Calculated properties

monoclinic C2H5Cl in P2_1/c
functional: r2SCAN+rVV10
average Bader charge of C: 0.05 e
average Bader charge of H: 0.05 e
average Bader charge of Cl: -0.33 e

CsRaTaS4 in P21/m
functional: r2SCAN+rVV10
average Bader charge of Cs: 0.84 e
average Bader charge of Ra: 1.54 e
average Bader charge of Ta: 2.03 e
average Bader charge of S: -1.10 e

Ba4IrAg3 in Pm
functional: r²SCAN
average Bader charge of Ba: 1.11 e
average Bader charge of Ir: -1.70 e
average Bader charge of Ag: -0.92 e

K4Y3US8 in R-3m
functional: r2SCAN+rVV10
average Bader charge of K: 0.80 e
average Bader charge of Y: 2.03 e
average Bader charge of U: 1.94 e
average Bader charge of S: -1.40 e

trigonal La3AgIn2 in P-3m1
functional: r²SCAN
average Bader charge of La: 1.24 e
average Bader charge of Ag: -1.09 e
average Bader charge of In: -1.31 e

tetragonal HfTiNbAu in P4mm
functional: r²SCAN
average Bader charge of Hf: 1.05 e
average Bader charge of Ti: 1.02 e
average Bader charge of Nb: -0.51 e
average Bader charge of Au: -1.56 e

orthorhombic NaCaPaO4 in Imma
functional: r²SCAN
average Bader charge of Na: 0.89 e
average Bader charge of Ca: 1.57 e
average Bader charge of Pa: 2.87 e
average Bader charge of O: -1.33 e

hexagonal Ba2Pd6As3 in P-62m
functional: r²SCAN
average Bader charge of Ba: 1.30 e
average Bader charge of Pd: -0.25 e
average Bader charge of As: -0.36 e

orthorhombic CaCuZn3 in Cmcm
functional: r²SCAN
average Bader charge of Ca: 1.41 e
average Bader charge of Cu: -0.64 e
average Bader charge of Zn: -0.25 e

monoclinic CsRb2HgF6 in P2_1/c
functional: r²SCAN
average Bader charge of Cs: 0.93 e
average Bader charge of Rb: 0.91 e
average Bader charge of Hg: 1.59 e
average Bader charge of F: -0.72 e

triclinic AgSBr3 in P-1
functional: r2SCAN+rVV10
average Bader charge of Ag: 0.60 e
average Bader charge of S: 0.13 e
average Bader charge of Br: -0.24 e

orthorhombic Ba3VO6 in Cmc2_1
functional: r²SCAN
average Bader charge of Ba: 1.60 e
average Bader charge of V: 2.21 e
average Bader charge of O: -1.17 e

monoclinic LiVTe2 in C2/m
functional: r²SCAN
average Bader charge of Li: 0.89 e
average Bader charge of V: 1.18 e
average Bader charge of Te: -1.04 e

orthorhombic SrLaAuTe3 in Pnma
functional: r2SCAN+rVV10
average Bader charge of Sr: 1.49 e
average Bader charge of La: 1.73 e
average Bader charge of Au: -0.55 e
average Bader charge of Te: -0.89 e

monoclinic PbU2S5 in P2_1/c
functional: r²SCAN
average Bader charge of Pb: 1.14 e
average Bader charge of U: 2.14 e
average Bader charge of S: -1.08 e

Hf8Zr3 in R-3m
functional: r²SCAN
average Bader charge of Hf: -0.09 e
average Bader charge of Zr: 0.25 e

orthorhombic LaCoB3O7 in Cmme
functional: r2SCAN+U
average Bader charge of La: 2.27 e
average Bader charge of Co: 1.39 e
average Bader charge of B: 2.43 e
average Bader charge of O: -1.56 e

RbLaSi(CN2)4 in I-4
functional: r²SCAN
average Bader charge of Rb: 0.91 e
average Bader charge of La: 2.25 e
average Bader charge of Si: 3.22 e
average Bader charge of C: 1.78 e
average Bader charge of N: -1.69 e

Ni5Si3 in Cmmm
functional: r²SCAN
average Bader charge of Ni: -0.29 e
average Bader charge of Si: 0.49 e

monoclinic La6CuTe5 in C2/m
functional: r2SCAN+rVV10
average Bader charge of La: 1.48 e
average Bader charge of Cu: -1.81 e
average Bader charge of Te: -1.41 e

rhombohedral CaPd4In2Ga in R-3m
functional: r²SCAN
average Bader charge of Ca: 1.39 e
average Bader charge of Pd: -0.70 e
average Bader charge of In: 0.43 e
average Bader charge of Ga: 0.56 e

monoclinic Sc8FeGa2 in C2/m
functional: r²SCAN
average Bader charge of Sc: 1.14 e
average Bader charge of Fe: -3.73 e
average Bader charge of Ga: -2.68 e

BiAuOSe in P21
functional: r²SCAN
average Bader charge of Bi: 1.73 e
average Bader charge of Au: -0.02 e
average Bader charge of O: -1.23 e
average Bader charge of Se: -0.48 e

Mg3Ag2In in P4/mmm
functional: r²SCAN
average Bader charge of Mg: 1.53 e
average Bader charge of Ag: -1.67 e
average Bader charge of In: -1.26 e